First-principles data

formula	symmetry	system	functional	remark	result
TaPtSSe3	No. 156	arsenic substituting for selenium (site 3 of 3), 1 out of 12	rVV10	-	energy of substitution 0.7 eV
intermetallic Sr2Cu(101) surface	No. 140	d_slab = 10.3 Å	rev-vdW-DF2	doubtful: it includes the strain energy of another functional's geometry	γ_surf 0.5 J m-2
intermetallic Co3Cu	No. 187	-	r2SCAN+rVV10	-	near-Fermi-level density of states (DOS, window half-width ≈ 0.4 eV) 0.716 states/eV per atom; DOS spin polarization near E_F -62.34 %; largest atomic spin magnetic moment 1.944 μB
Y3Ir2Pd	Cmmm	-	WC	doubtful: it includes the strain energy of another functional's geometry	formation enthalpy -0.8 eV atom⁻¹